tetragonal Al<sub>5</sub>CuLa (space group P4/mmm, No. 123) by HSE (remark: doubtful: it includes the strain energy of another functional's geometry) → formation energy -0.25 eV per atom